First-principles data

When Sn₆RuCo₃Zr₆ (space group #174) is calculated with PET-OMat-S (machine-learned potential), the enthalpy of formation is -0.46 eV per atom.
When Cu₃MgSr₂As₄ (space group #21) is calculated with DFT (r2SCAN), the lattice parameter a is 6.127 Å, the cell length b is 6.159 Å and the lattice parameter c is 10.41 Å.
We ran DFT (r2SCAN) on a Cd substitutional on Nb in fergusonite NbLaO₄ (1-in-4 replacement) and found that its net magnetic moment of the simulation cell (spin only) is 3 Bohr magnetons and its highest spin moment of any atom is 0.392 Bohr magnetons.
When a sheet of WMoS4 (space group Cmm2) (2 layers) is calculated with r2SCAN+D3(BJ), the cleavage energy Ecl is 0.44 J/m2.
We ran DFT (r2SCAN) on a neutral missing Cu atom (next to 3 Co and 9 Cu) in Cu₂NiCo (space group #156) (36 atoms/cell) and found that its DOS near EF (about ±0.4 eV) is 0.706 states/eV per atom, its spin polarisation near the Fermi level is -58.83 %, its net magnetic moment of the simulation cell (spin only) is 23 Bohr magnetons and its highest spin moment of any atom is 2.000 Bohr magnetons.
When the (101̄0) face of Mo₂Nb (space group #164) (t_film = 7.8 Å) is calculated with PET-MAD-S 1.6 (machine-learned potential), the surface energy per unit area is 3.01 J/m2.
We ran DFT (r2SCAN) on the (1 0 0) face of Nb₃Ta₈ (space group #12) (t_film = 7.7 Å) and found that its DOS near EF (about ±0.2 eV) is 1.142 states/eV per atom.
We ran EV93 on the (0 1 0) face of CoHf₂Si₂ (space group #12) (t_film = 3.8 Å) and found that its DOS near EF (about ±0.2 eV) is 0.861 states/eV per atom.